[r2SCAN] SrAu₂Be₂ (space group No. 139): total magnetic moment per atom = 0.00 μ_B/atom
[r2SCAN] V₃MoP₄ (space group No. 187): bulk resistivity at room temperature = 22.4 micro-ohm cm